Computed values

[LAK on r2SCAN geometries] InGaZnO4 in the amorphous phase, Zn atom (bonded to 5 O; 2.25 Å from the defect) at interstitial H (charge +1; as a hydroxyl; nearest metals Zn at 2.2 Å, Ga at 2.3 Å, In at 2.4 Å, In at 2.6 Å and Zn at 2.7 Å) (remark: such values missed their lab check; a learned potential made the glass; the sign means little, as η is near 1): ⁶⁷Zn quadrupole coupling C_Q (eQV_zz/h) = 21.9 MHz